| crystal | symmetry | case | method | remark | result |
|---|---|---|---|---|---|
| Hf10Ge7 (0001) | P-31m, #162 | - | r2SCAN | - | surface energy 1.80 J/m2 |
| chalcopyrite BeSiAs2 | I-42d | - | HSE06 | - | calculated least direct gap 1.66 eV; calculated band gap with spin-orbit coupling 1.56 eV |
| Li3Ti5Ir3Pt2Sn5 | I-4m2 | (118) surface | r²SCAN+rVV10 | - | surface energy 2.06 J/m2 |
| Ca2YRe2Co2Si4 | I-4m2, #119 | - | r2SCAN | - | net magnetic moment 0.00 μB/atom |
| InSbO2F4 | P21/c, #14 | - | r²SCAN+rVV10 | - | density 5.82 g/cm³; energy above competing phases 116 meV/atom; cohesive energy 4.04 eV/atom |
| NaGdZn6V16O48 | P1, #1 | - | r2SCAN | the magnetic order is undecided | largest atomic moment 6.84 μB; magnetisation 0.10 T; lead of parallel spins over the best other order 0.0 meV per magnetic atom |
| Ra3Mo2O9 (01-12) | R-3c, #167 | against: GaAs | band alignment (HSE06, as a correction to r²SCAN) | - | barrier for electrons from GaAs by HSE06 1.57 eV; barrier for holes from GaAs by HSE06 1.42 eV; limiting barrier from GaAs by HSE06 1.42 eV |
| Ba3Ge(PF6)8 | C2, #5 | - | HSE06+D3 | - | formation energy -2.94 eV/atom |